Calculated properties

Compound & Space group & Theory & Result \\
\hline
Y4Sb2PS & P2/m & r2SCAN+rVV10 & mean atomic volume 25.5 Å^3/atom \\
CrAsO4 & Pnma & r2SCAN+U & absolute value of eQV_zz/h at the arsenic nucleus 41.4 MHz; position of the highest-frequency peak in the arsenic NQR spectrum 21.4 MHz \\